- KAg2Zn2Cl7 [R32]: r2SCAN+rVV10 per-atom electron population of the occupied Cl(3p) states 5.7, centre of gravity of the occupied Cl 3p states with respect to the top of the valence band -2.06 eV
- C16H24Br4N2Zn [P1]: r2SCAN+rVV10 per-atom electron population of the occupied C(2p) states 2.8, centre of gravity of the occupied C 2p states with respect to the top of the valence band -4.68 eV, per-atom electron population of the occupied Br(4p) states 5.7, centre of gravity of the occupied Br 4p states with respect to the top of the valence band -0.68 eV
- Ba4PbF10 [I4/mmm]: r2SCAN per-atom electron population of the occupied F(2p) states 5.8, centre of gravity of the occupied F 2p states with respect to the top of the valence band -1.97 eV
- Sc6GeAs2S3 [C2/m]: r2SCAN per-atom electron population of the occupied Sc(3d) states 1.8, centre of gravity of the occupied Sc 3d states with respect to the Fermi energy -3.23 eV, per-atom electron population of the occupied Ge(4s) states 1.4, centre of gravity of the occupied Ge 4s states with respect to the Fermi energy -8.74 eV, per-atom electron population of the occupied Ge(4p) states 3.4, centre of gravity of the occupied Ge 4p states with respect to the Fermi energy -2.15 eV
- Na5V3Cl12 [P-62m]: r2SCAN+U per-atom electron population of the occupied V(3d) states 3.5, centre of gravity of the occupied V 3d states with respect to the Fermi energy -1.58 eV, per-atom electron population of the occupied Cl(3p) states 5.6, centre of gravity of the occupied Cl 3p states with respect to the Fermi energy -3.55 eV
- Y2Ag3GeTe6 [C2/m]: r2SCAN+rVV10 per-atom electron population of the occupied Te(5s) states 1.8, centre of gravity of the occupied Te 5s states with respect to the Fermi energy -10.96 eV, per-atom electron population of the occupied Te(5p) states 4.6, centre of gravity of the occupied Te 5p states with respect to the Fermi energy -2.41 eV
- Ba5In2Sn5 [C2/m]: r2SCAN per-atom electron population of the occupied Sn(5s) states 1.6, centre of gravity of the occupied Sn 5s states with respect to the Fermi energy -6.75 eV, per-atom electron population of the occupied Sn(5p) states 3.4, centre of gravity of the occupied Sn 5p states with respect to the Fermi energy -1.50 eV
- Li6Eu5Sn9 [Cmcm]: r2SCAN per-atom electron population of the occupied Eu(5d) states 1.6, centre of gravity of the occupied Eu 5d states with respect to the Fermi energy -2.56 eV, per-atom electron population of the occupied Eu(4f) states 6.9, centre of gravity of the occupied Eu 4f states with respect to the Fermi energy -0.30 eV, per-atom electron population of the occupied Sn(5s) states 1.4, centre of gravity of the occupied Sn 5s states with respect to the Fermi energy -7.36 eV
- Ta4GeC2Sb [P-6m2]: r2SCAN per-atom electron population of the occupied Ta(5d) states 4.0, centre of gravity of the occupied Ta 5d states with respect to the Fermi energy -3.79 eV, per-atom electron population of the occupied Ge(4s) states 1.4, centre of gravity of the occupied Ge 4s states with respect to the Fermi energy -9.24 eV, per-atom electron population of the occupied Ge(4p) states 2.9, centre of gravity of the occupied Ge 4p states with respect to the Fermi energy -3.36 eV
- YCuZn [C2/m]: r2SCAN per-atom electron population of the occupied Y(4d) states 2.5, centre of gravity of the occupied Y 4d states with respect to the Fermi energy -2.08 eV, per-atom electron population of the occupied Cu(3d) states 9.7, centre of gravity of the occupied Cu 3d states with respect to the Fermi energy -3.22 eV, per-atom electron population of the occupied Zn(3d) states 9.9, centre of gravity of the occupied Zn 3d states with respect to the Fermi energy -7.32 eV
- CaPd3 [Pm-3m]: r2SCAN per-atom electron population of the occupied Pd(4d) states 9.5, centre of gravity of the occupied Pd 4d states with respect to the Fermi energy -2.25 eV
- Sc2Mo4Si5 [Ibam]: r2SCAN per-atom electron population of the occupied Sc(3d) states 2.0, centre of gravity of the occupied Sc 3d states with respect to the Fermi energy -2.33 eV, per-atom electron population of the occupied Mo(4d) states 5.5, centre of gravity of the occupied Mo 4d states with respect to the Fermi energy -2.76 eV, per-atom electron population of the occupied Si(3p) states 2.8, centre of gravity of the occupied Si 3p states with respect to the Fermi energy -3.79 eV
- K2NaTlO3 [P21/c]: r2SCAN per-atom electron population of the occupied O(2p) states 5.1, centre of gravity of the occupied O 2p states with respect to the top of the valence band -0.84 eV
- TaMo3Ga2C2 [P3m1]: r2SCAN per-atom electron population of the occupied Ga(4p) states 2.1, centre of gravity of the occupied Ga 4p states with respect to the Fermi energy -3.64 eV, per-atom electron population of the occupied C(2p) states 3.1, centre of gravity of the occupied C 2p states with respect to the Fermi energy -5.73 eV
- MgRuO4 [Pnc2]: r2SCAN per-atom electron population of the occupied Ru(4d) states 5.4, centre of gravity of the occupied Ru 4d states with respect to the Fermi energy -4.86 eV, per-atom electron population of the occupied O(2p) states 4.9, centre of gravity of the occupied O 2p states with respect to the Fermi energy -3.42 eV
- MgAu5Ga [P4/mmm]: r2SCAN per-atom electron population of the occupied Au(5d) states 9.7, centre of gravity of the occupied Au 5d states with respect to the Fermi energy -4.84 eV, per-atom electron population of the occupied Ga(4s) states 1.3, centre of gravity of the occupied Ga 4s states with respect to the Fermi energy -7.45 eV, per-atom electron population of the occupied Ga(4p) states 2.7, centre of gravity of the occupied Ga 4p states with respect to the Fermi energy -4.21 eV
- CaTiIrO6 [P-31c]: r2SCAN per-atom electron population of the occupied Ti(3d) states 1.9, centre of gravity of the occupied Ti 3d states with respect to the top of the valence band -3.66 eV, per-atom electron population of the occupied Ir(5d) states 6.0, centre of gravity of the occupied Ir 5d states with respect to the top of the valence band -5.01 eV, per-atom electron population of the occupied O(2p) states 4.9, centre of gravity of the occupied O 2p states with respect to the top of the valence band -2.95 eV
- Sc2InGa [P4/mmm]: r2SCAN per-atom electron population of the occupied Sc(3d) states 1.9, centre of gravity of the occupied Sc 3d states with respect to the Fermi energy -1.65 eV, per-atom electron population of the occupied In(5s) states 1.1, centre of gravity of the occupied In 5s states with respect to the Fermi energy -5.98 eV, per-atom electron population of the occupied In(5p) states 2.4, centre of gravity of the occupied In 5p states with respect to the Fermi energy -2.68 eV
- BaAuGa11 [C2/m]: r2SCAN per-atom electron population of the occupied Ga(4p) states 2.0, centre of gravity of the occupied Ga 4p states with respect to the Fermi energy -4.08 eV
- Nb3VSe8 [R-3m]: r2SCAN+rVV10 per-atom electron population of the occupied Nb(4d) states 4.0, per-atom electron population of the occupied V(3d) states 3.8, centre of gravity of the occupied V 3d states with respect to the Fermi energy -1.88 eV, per-atom electron population of the occupied Se(4p) states 4.3, centre of gravity of the occupied Se 4p states with respect to the Fermi energy -3.25 eV
- RbLaPo2 [R-3m]: r2SCAN+rVV10 per-atom electron population of the occupied Rb(4p) states 6.0, centre of gravity of the occupied Rb 4p states with respect to the top of the valence band -10.97 eV, per-atom electron population of the occupied La(5d) states 1.8, centre of gravity of the occupied La 5d states with respect to the top of the valence band -1.70 eV, per-atom electron population of the occupied La(4f) states 0.2, centre of gravity of the occupied La 4f states with respect to the top of the valence band -0.71 eV
- C20H8NiS12 [P-1]: r2SCAN+rVV10 per-atom electron population of the occupied Ni(3d) states 8.7, centre of gravity of the occupied Ni 3d states with respect to the Fermi energy -2.34 eV, per-atom electron population of the occupied C(2p) states 3.0, per-atom electron population of the occupied H(1s) states 0.7, centre of gravity of the occupied H 1s states with respect to the Fermi energy -7.21 eV, per-atom electron population of the occupied S(3p) states 4.0
- Y5GaSe5 [C2/m]: r2SCAN+rVV10 per-atom electron population of the occupied Y(4d) states 1.9, per-atom electron population of the occupied Ga(4s) states 1.2, centre of gravity of the occupied Ga 4s states with respect to the Fermi energy -5.84 eV, per-atom electron population of the occupied Ga(4p) states 2.6, centre of gravity of the occupied Ga 4p states with respect to the Fermi energy -0.85 eV, per-atom electron population of the occupied Se(4p) states 4.7
- Ba(O2)2 [C2]: r2SCAN per-atom electron population of the occupied Ba(5p) states 6.0, centre of gravity of the occupied Ba 5p states with respect to the top of the valence band -11.93 eV, per-atom electron population of the occupied O(2p) states 4.2, centre of gravity of the occupied O 2p states with respect to the top of the valence band -4.44 eV
- Sc2NiCuGa4 [Amm2]: r2SCAN per-atom electron population of the occupied Ga(4s) states 1.1, centre of gravity of the occupied Ga 4s states with respect to the Fermi energy -7.07 eV, per-atom electron population of the occupied Ga(4p) states 2.5, centre of gravity of the occupied Ga 4p states with respect to the Fermi energy -3.46 eV
- Zr6In5Sn [Immm]: r2SCAN per-atom electron population of the occupied Zr(4d) states 3.1, centre of gravity of the occupied Zr 4d states with respect to the Fermi energy -1.64 eV, per-atom electron population of the occupied In(5s) states 1.1, centre of gravity of the occupied In 5s states with respect to the Fermi energy -6.19 eV, per-atom electron population of the occupied In(5p) states 2.3, centre of gravity of the occupied In 5p states with respect to the Fermi energy -2.87 eV
- LaRuAl4Ge2 [P4/mmm]: r2SCAN per-atom electron population of the occupied Al(3p) states 1.9, centre of gravity of the occupied Al 3p states with respect to the Fermi energy -4.03 eV, per-atom electron population of the occupied Ge(4s) states 1.3, centre of gravity of the occupied Ge 4s states with respect to the Fermi energy -9.15 eV, per-atom electron population of the occupied Ge(4p) states 2.9, centre of gravity of the occupied Ge 4p states with respect to the Fermi energy -3.66 eV
- Co2GaAl [P4/mmm]: r2SCAN per-atom electron population of the occupied Co(3d) states 8.0, centre of gravity of the occupied Co 3d states with respect to the Fermi energy -1.83 eV, per-atom electron population of the occupied Ga(4s) states 1.0, centre of gravity of the occupied Ga 4s states with respect to the Fermi energy -7.80 eV, per-atom electron population of the occupied Ga(4p) states 2.4, centre of gravity of the occupied Ga 4p states with respect to the Fermi energy -4.55 eV
- Pr7Ni3 [P63mc]: r2SCAN per-atom electron population of the occupied Pr(5d) states 2.3, centre of gravity of the occupied Pr 5d states with respect to the Fermi energy -1.36 eV, per-atom electron population of the occupied Ni(3d) states 8.9, centre of gravity of the occupied Ni 3d states with respect to the Fermi energy -1.93 eV
- ScNb6Cl18 [R-3]: r2SCAN+rVV10 per-atom electron population of the occupied Sc(3d) states 1.5, per-atom electron population of the occupied Nb(4d) states 3.8, centre of gravity of the occupied Nb 4d states with respect to the top of the valence band -3.33 eV, per-atom electron population of the occupied Cl(3p) states 5.3, centre of gravity of the occupied Cl 3p states with respect to the top of the valence band -4.41 eV
- HfCuZn [Immm]: r2SCAN per-atom electron population of the occupied Hf(5d) states 3.5, centre of gravity of the occupied Hf 5d states with respect to the Fermi energy -2.32 eV, per-atom electron population of the occupied Cu(3d) states 9.7, centre of gravity of the occupied Cu 3d states with respect to the Fermi energy -3.42 eV, per-atom electron population of the occupied Zn(3d) states 9.9, centre of gravity of the occupied Zn 3d states with respect to the Fermi energy -7.48 eV
- YbAgSi [P-62m]: r2SCAN per-atom electron population of the occupied Yb(5d) states 2.1, centre of gravity of the occupied Yb 5d states with respect to the Fermi energy -3.10 eV, per-atom electron population of the occupied Yb(4f) states 13.5, centre of gravity of the occupied Yb 4f states with respect to the Fermi energy -0.76 eV, per-atom electron population of the occupied Ag(4d) states 9.7, centre of gravity of the occupied Ag 4d states with respect to the Fermi energy -5.09 eV